ordered Sn0.25Si0.25Ge0.5 (R3m, No. 160), (11-20) face, H-terminated 8.2 Å slab / GGA-PBE (remark: doubtful: it includes the strain energy of another functional's geometry) / surface energy relative to the bulk and H2 molecules: 0.232 J/m²
ordered Si0.5Ge0.5 (R-3m, No. 166), (10-10) face, H-terminated 6.9 Å slab / GGA-PBE / surface energy relative to the bulk and H2 molecules: 0.343 J/m²
Ge (P4_32_12, No. 96), (001) face, H-terminated 3.6 Å slab / GGA-PBE / surface energy relative to the bulk and H2 molecules: 0.339 J/m²
Si, (001) face, H-terminated 8.2 Å slab / vdW-DF-cx (remark: doubtful: it includes the strain energy of another functional's geometry) / surface energy relative to the bulk and H2 molecules: 0.598 J/m²
Ge3Si2Sn (P3m1, No. 156), (11-20) face, H-terminated 4.1 Å slab / GGA-PBEsol / surface energy relative to the bulk and H2 molecules: 0.269 J/m²
Ge2Si3Sn (P3m1, No. 156), (11-20) face, H-terminated 6.1 Å slab / SevenNet-0 (machine-learned potential) / surface energy relative to the bulk and H2 molecules: 0.066 J/m²
GeSi3Sn2 (P3m1, No. 156), (11-20) face, H-terminated 8.2 Å slab / GGA-PBEsol / surface energy relative to the bulk and H2 molecules: 0.068 J/m²
beta-CSi, (110) face, H-terminated 7.7 Å slab / GGA-PBEsol / surface energy relative to the bulk and H2 molecules: -0.059 J/m²
ordered Ge0.875Si0.125 (C2/m, No. 12), (001) face, H-terminated 8.0 Å slab / GGA-PBEsol / surface energy relative to the bulk and H2 molecules: 0.307 J/m²
hexagonal diamond Sn, (10-11) face, H-terminated 8.8 Å slab / PBE+D3(BJ) (remark: doubtful: it includes the strain energy of another functional's geometry) / surface energy relative to the bulk and H2 molecules: 0.614 J/m²
lonsdaleite (C) (P6_3/mmc, No. 194), (10-10) face, H-terminated 4.3 Å slab / GGA-PBEsol / surface energy relative to the bulk and H2 molecules: -0.644 J/m²
Ge5Si (P3m1), (11-20) surface, 8.1 Å film, hydrogen-capped / DFT-LDA (remark: doubtful: it includes the strain energy of another functional's geometry) / surface energy relative to the bulk and H2 molecules: 0.138 J/m²
ordered Sn0.5Ge0.5 (F-43m, No. 216), (110) face, H-terminated 4.3 Å slab / r²SCAN (remark: doubtful: it includes the strain energy of another functional's geometry) / surface energy relative to the bulk and H2 molecules: 0.424 J/m²
ordered Ge0.75Si0.25 (C2/m, No. 12), (100) face, H-terminated 13.0 Å slab / r²SCAN / surface energy relative to the bulk and H2 molecules: 0.295 J/m²
SnGeSi (C2/m), (001) surface, 10.6 Å film, hydrogen-capped / MACE-MPA-0+D3(BJ) (machine-learned potential) / surface energy relative to the bulk and H2 molecules: 0.640 J/m²
ordered Ge0.4Si0.6 (C2/m, No. 12), (001) face, H-terminated 5.3 Å slab / DFT-LDA (remark: doubtful: it includes the strain energy of another functional's geometry) / surface energy relative to the bulk and H2 molecules: 0.076 J/m²